Calculations on interstitial H in monoclinic HfO2 (P21/c) (net spin 1 μB at charge 0 and 0 μB at charge -1) with DD-r²SCAN (remark: one charge is never the lowest (negative U)) yield a mass-weighted displacement ΔQ between charge states 0 and -1 of 3.62 amu^½ Å and a largest single-atom relaxation between charge states 0 and -1 of 0.56 angstrom.
With HSE06 hybrid DFT, we obtain for interstitial Y in diamond cubic Si (Fd-3m) (net spin 1 μB at charge +2 and 2 μB at charge +1) (remark: the spin is unsure) a mass-weighted displacement ΔQ between charge states +2 and +1 of 0.89 amu^½ Å and a largest single-atom relaxation between charge states +2 and +1 of 0.06 angstrom.
Calculations on B(Si)–H(i) in β-silicon nitride (net spin 0 μB at charge 0 and 1 μB at charge -1, in a metastable form at charge -1) with r2SCAN meta-GGA (remark: it has rearranged away from the named sites; one charge is never the lowest (negative U)) yield a mass-weighted displacement ΔQ between charge states 0 and -1 of 1.87 amu^½ Å and a largest single-atom relaxation between charge states 0 and -1 of 0.95 angstrom.